{"formula": "Y2Au2Te", "sg": "P-6m2", "xc": "PBEsol", "V/N [Å³/atom]": 25.7}
{"formula": "AgAl2Te3I", "sg": "#8", "xc": "PBEsol", "harmonic average of the effective mass of holes over crystal directions [m0]": 0.580}
{"formula": "Ga2Si2S3O3", "sg": "#1", "xc": "SevenNet-0 (machine-learned potential)", "V/N [Å³/atom]": 17.3}
{"formula": "ZrMo2Te6", "sg": "#162", "xc": "rVV10", "remark": "without LO-TO splitting", "highest-frequency Γ mode without LO–TO splitting [1/cm]": 241}
{"formula": "CaZnO2", "sg": "R-3m", "xc": "LDA", "harmonic average of the effective mass of holes over crystal directions [m0]": 1.198, "stiffness matrix element C11 [GPa]": 112.1, "stiffness matrix element C12 [GPa]": 47.38, "stiffness matrix element C13 [GPa]": 67.42, "stiffness matrix element C33 [GPa]": 282.6}
{"formula": "Mg2Al2S3Te2", "sg": "#164", "xc": "MACE-MPA-0+D3(BJ) (machine-learned potential)", "V/N [Å³/atom]": 23.8}
{"formula": "K2Ca2SbBi", "sg": "#99", "xc": "PBEsol", "remark": "without LO-TO splitting", "highest-frequency Γ mode without LO–TO splitting [1/cm]": 197}
{"formula": "Cu2CdI4", "sg": "#111", "xc": "PBEsol", "V/N [Å³/atom]": 31.8}
{"formula": "RuIn3", "sg": "P42/mnm", "xc": "HISS", "theoretical band gap Eg [eV]": 0.59}
{"formula": "Th3Se3H3IBr2", "sg": "#8", "xc": "vdW-DF-cx", "remark": "doubtful: it includes the strain energy of another functional's geometry", "enthalpy of formation [eV per atom]": -1.48}
{"formula": "Al4CN2O", "sg": "#121", "case": "pressure: 6 GPa", "xc": "r2SCAN", "ΔV/V0 [%]": -2.954}
{"formula": "CoSnCl2F4", "sg": "#2", "xc": "r2SCAN", "remark": "doubtful: it relaxed to a cell whose proportions differ from the given one's by over 8%", "enthalpy of formation [eV per atom]": -2.00}